First-principles data

We ran HSE06 hybrid DFT on Rb3PuF7 in Cm, #8 and found that its calculated minimum direct band gap is 4.17 eV.
We ran r2SCAN meta-GGA on Pd2AgSb in Fm-3m, #225 and found that its reflectance at 450 nm is 44 %, its reflectance at 550 nm is 44 %, its reflectance at 633 nm is 33 % and its reflectance at 650 nm is 38 %.